Computed values

TaNbO4 in No. 65, at 5 GPa; DFT (PBEsol); volume: 11.5 Å³/atom
LaGaSc2O6 in No. 146, -1.2% biaxial strain in the (10-10) plane; DFT (PBE); calculated Eg: 4.28 eV
BaPbTiSnO6 in No. 131; DFT (PBE); D_calc: 7.468 g/cc; nearest-neighbor distance averaged over all atoms: 2.175 Å; lattice constant a: 5.757 Å; c-axis lattice parameter: 8.145 Å
Ag4VAl3O8 in No. 166; DFT (r2SCAN); net magnetization: 0.12 μB/atom
W4STe7 in No. 6; GLLB-SC (remark: doubtful); hole effective mass mh* harmonically averaged over directions: 0.520 m_0
Mn5FeSn2 in Amm2, +2% uniaxial strain along [010]; PET-OMat-S (machine-learned potential); volume: 13.2 Å³/atom
strontium disilicide in No. 213; PET-OMat-S (machine-learned potential) (remark: without LO-TO splitting); ω_max(Γ): 404 cm-1
Hf2ZrTi2N5 in No. 166, +1.5% uniaxial strain along [0001]; WC; calculated Eg: 0.00 eV
6H-silicon carbide in No. 186; rVV10; ΔHf: -0.26 eV atom⁻¹; vs experimental value: formation enthalpy -65.2 kJ/mol (6H, 298 K)
MnFeAs in No. 189, +1.5% biaxial strain in the (10-10) plane; DFT (PBE) (remark: doubtful); density of electronic states g(E) within roughly 0.2 eV on either side of the Fermi level: 0.470 states/eV per atom; spin polarization near the Fermi level: -23.69 %
Ga2BAsSb2 in No. 44; PET-OMat-S (machine-learned potential); bulk modulus: 60 GPa
CoMgTi4O8 in No. 216; HSE03 (remark: doubtful); largest on-site spin moment: 2.529 Bohr magnetons